Simulation summary

At the HSEsol level, MoTa (Cmme, #67) shows a volume of 16.3 Å³ per atom.

According to r²SCAN, Pb3ZrSr4O12 (P-1, #2) (-0.8% biaxial strain in the (010) plane) has a longest distance from Sr to its first shell of neighbours of 2.938 Å and a strain normal to the (010) plane of 0.687 %.

According to HSEsol+SOC, Zr3TiO (Pm-3m) (remark: without LO-TO splitting) has a top optical phonon of 519 cm⁻¹.

According to HSE06, HfIrGe (P-6m2) has an elastic constant C13 of 106.7 GPa, an elastic constant C33 of 289.2 GPa, an elastic constant C44 of 87.64 GPa, a Poisson's ratio (Hill average) of 0.297, a longitudinal speed of sound in a polycrystal of 4.724 km/s and a transverse speed of sound in a polycrystal of 2.537 km/s.

According to SCAN+rVV10, MgNiZn (Imma) (on the lattice of MgIrZn) has a density of states within about 0.2 eV of the Fermi level of 0.413 states/eV per atom.

At the HSE06 level, scheelite-type LuVO4 (I41/a) (-1% biaxial strain in the (110) plane) shows a calculated band gap of 4.12 eV. Experiment gives unstrained LuVO4 (I41/amd) a band gap of 3.8 eV (single crystal).

According to r2SCAN+D3(BJ), ZrSnPtS6 (P3m1) (+1.5% shear strain between [11-20] and [1-100]) (remark: without LO-TO splitting) has a top optical phonon of 368 cm⁻¹.

At the rVV10 level, SbPO2F6 (P-1, #2) shows a shear modulus (Hill average) of 6.79 GPa, a Young's modulus (Hill average) of 17.63 GPa and a Poisson's ratio (Hill average) of 0.297.

At the LDA level, BaSrCu3O5 (Amm2) shows a density of states within about 0.4 eV of the Fermi level of 0.300 states/eV per atom and an energy of mixing from Sr2Cu3O5 and Ba2Cu3O5 in the Cmmm structure of 14.99 meV/atom.

At the GGA-PBEsol level, Ti3ScN4 (Pm-3m, #221) (on the lattice of ScHf3N4) shows a density of states within about 0.2 eV of the Fermi level of 0.492 states/eV per atom.

According to PET-MAD-S 1.6 (machine-learned potential), Li5H4F (C2/m, #12) has a volume of 8.0 Å³ per atom.

At the r²SCAN level, SrCaCd2 (Fm-3m) shows a volume of 30.4 Å³ per atom.